Computed values

harmonic transition-state theory on rev-vdW-DF2 predicts that the reaction CCHCHCCCH2CH2CO* → CH2CH2CCCHCHC* + CO* on Ir(211) (remark: this method missed its lab check on barriers) has a log10(k_f/s⁻¹) at 200 °C of 5.1, a log10(k_f/s⁻¹) at 300 °C of 6.6, a log10(k_f/s⁻¹) at 400 °C of 7.7 and a log10 of the reverse rate constant in s⁻¹ at 300 °C, per site at unit coverages of -0.4.

HSE06 on r²SCAN geometries gives an O atom (bonded to 2 In and 2 Zn; 3.42 Å from the defect) at interstitial H (charge -1; as a hydroxyl; nearest metals Zn at 2.3 Å, Zn at 2.4 Å, Zn at 2.5 Å, In at 2.8 Å and Zn at 3.0 Å) in amorphous ternary oxide containing indium and zinc in a mole ratio of 1 to 2 (remark: such values missed their lab check; a learned potential made the glass; metals trap two of the electrons, and in HSE06 such forms are almost never as stable as charge +1) a ¹⁷O quadrupole coupling constant (C_Q) of 2.58 MHz.